When the reaction NH2* + pyrrole → NC4H4* + NH3 on amorphous Si$_{3}$N$_{4}$ film surface with NH$_{2}$ and NH site densities of 4.3 and 4.3 nm⁻², respectively (1.16 nm² supercell) is calculated with r2SCAN+rVV10 (remark: its edge-sharing tetrahedra may be unusually reactive; one patch of a glass that a learned potential made; the slab has a lower form), the final-state (FS) bond length of the new Si–N bond is 1.78 angstrom.